Calculated properties

- hafnium oxide (HfO₂) [Pca2₁, no. 29], O monovacancy next to Zr at the Hf position, charge -1, spin 1/2, on the O site with 4 Hf at a mean 2.18 Å, about C1 symmetry, nucleus: Hf with 7 O at 2.04 to 2.22 Å, 3.93 Å from the atom with the most spin: DD-PBE0 on HSE06 geometries (remark: hardly checked against measurements for such a metal; the electron may be partly the host's own; the orbital term is left out, and may be large; the isotropic part lacks core polarization) Hf-177 isotropic HFCC 8.70 MHz, ¹⁷⁷Hf dipolar HFC A_dip (A∥ = A_iso + 2A_dip) 0.41 MHz